Computed values

Compound & Space group & Theory & Remark & HgS–CdS mixing energy (F-43m endmembers as reference) [meV per atom] \\
\hline
ordered Cd0.75Hg0.25S & No. 215 & HSE & doubtful: it includes the strain energy of another functional's geometry & 0.393 \\